Computed values

r2SCAN+rVV10 gives Cr2Se9 (C2/c) a mean electron effective mass of 3.40 electron masses.